Computed values

compound; space group; case; functional; remark; result
GaAlN2O8; C2; +1.6% biaxial strain in the (001) plane; GGA-PBE; -; "strain energy per atom 0.915 meV per atom; mean in-plane normal stress in the tension-positive convention 1.222 GPa"
GaBi2ScO6; R3; -1.5% uniaxial strain along [0001], other dimensions held; GLLB-SC; -; theoretical direct band gap 5.204 eV
ordered Ge0.75Si0.25O2; C2; +2% uniaxial strain along [100]; GGA-PBE; -; "longest center-to-vertex distance in the O coordination polyhedron 1.770 Å; mean ε_trans -0.423 %"
InScYN3; P3m1; -1% uniaxial strain along [0001]; HSE06; -; theoretical band gap Eg 2.23 eV
ordered Ga0.5Al0.5As0.5Sb0.5; R3m; -2% uniaxial strain along [0001]; HSE06@PBE; -; theoretical band gap Eg 1.04 eV
Sn4S7Se; Pm; +1.5% uniaxial strain along [100]; PBE+D3(BJ); -; "strain energy per atom 1.726 meV per atom; longitudinal stress in uniaxial tension (+) or compression (−) 1.611 GPa"
GeSi5N8; Pm; +1.6% biaxial strain in the (001) plane, other dimensions held; GGA-PBEsol; doubtful; strain energy per atom 9.121 meV per atom
TiSiO4; Cmmm; +1.5% biaxial strain in the (010) plane, other dimensions held; PET-MAD-S 1.6 (machine-learned potential); -; wavenumber of the lowest-lying optical phonon at the Brillouin zone centre (negative if imaginary) -76.98 cm-1
Sn11Si; Cm; -; PET-OMat-S (machine-learned potential); without LO-TO splitting; highest-frequency Γ mode without LO–TO splitting 290 cm-1
CuMnP; P-62m; -; rev-vdW-DF2; -; "density of states within about 0.2 eV of the Fermi energy 0.681 states/eV per atom; spin polarization near the Fermi level -3.51 %; maximum atom-resolved spin moment 2.512 μB"
ordered Hf0.25Zr0.75; P6_3/mmc; +1.6% biaxial strain in the (0001) plane; BLYP; -; density of states within about 0.2 eV of the Fermi energy 0.933 states/eV per atom
demicheleite-(I) (BiSI); Pnma; -; r2SCAN+D3(BJ); doubtful; hole effective mass (harmonic mean over directions) 1.009 m₀
Ba3Sn2; P43212; -; GGA-PBEsol; doubtful: it includes the strain energy of another functional's geometry; E_form -0.71 eV/atom
ordered Sr0.875Ca0.125TiO3; Pm-3m; -1% biaxial strain in the (111) plane; GGA-PBE; -; "a 7.833 Å; calculated density 4.908 g cm⁻³; average distance from each atom to its closest neighbor 2.114 Å; shortest bond length from Sr to its first coordination sphere 2.746 Å; longest center-to-vertex distance in the Sr coordination polyhedron 2.804 Å; relative change in the (111) interplanar spacing 0.645 %"
HgCd2SeTe2; P3m1; -; Stillinger-Weber (force field); -; "isotropic shear modulus μ (Hill approximation) 20.31 GPa; VRH-averaged elastic modulus E 53.08 GPa; elastic tensor component C11 75.09 GPa; elastic tensor component C12 32.01 GPa; elastic tensor component C13 29.86 GPa; elastic tensor component C33 78.25 GPa"
Sr3AsBi; Pm-3m; -; r²SCAN; -; "a 5.852 Å; calculated density 4.531 g cm⁻³; average distance from each atom to its closest neighbor 3.168 Å; shortest bond length from Sr to its first coordination sphere 2.926 Å; longest center-to-vertex distance in the Sr coordination polyhedron 2.926 Å"